splitting of an adsorbed H₂ molecule into 2 H adatoms on I-precovered Ir(111), I coverage 6.8 nm⁻², slab area 1.03 × 10⁻¹⁴ cm² per cell | r2SCAN+rVV10//rev-vdW-DF2 (remark: the same calculation in rev-vdW-DF2 missed its lab check on clean surfaces' barriers; getting through the layer probably has a higher barrier; no saddle was found on the path; the clean surface's value is doubtful; it binds differently on the clean surface) | change in peak energy of the proposed reaction pathway from the clean surface, both referenced to the gas phase 0.10 eV
decomposition of surface-bound RuO₂ to surface-bound RuO and O on Ru(0001) with 15.7 coadsorbed Si atoms per nm², slab area 1.02 × 10⁻¹⁴ cm² per cell | r2SCAN+rVV10//rev-vdW-DF2 (remark: the same calculation in rev-vdW-DF2 missed its lab check on clean surfaces' barriers; the layer is metastable; the clean surface was searched harder than the layer; no saddle was found on the path; the top lies below the separated reactants or products) | change in peak energy of the proposed reaction pathway from the clean surface, both referenced to the gas phase -2.08 eV
decomposition of surface-bound MoF₆ to surface-bound MoF₅ and F on Mo(110) with 10.7 coadsorbed H atoms per nm², slab area 1.12 × 10⁻¹⁴ cm² per cell | r2SCAN+rVV10//rev-vdW-DF2 (remark: the same calculation in rev-vdW-DF2 missed its lab check on clean surfaces' barriers; the barrier may be too low, as DFT didn't follow the whole path; no saddle was found on the path; it binds differently on the clean surface; the clean surface's value is doubtful) | change in peak energy of the proposed reaction pathway from the clean surface, both referenced to the gas phase 0.08 eV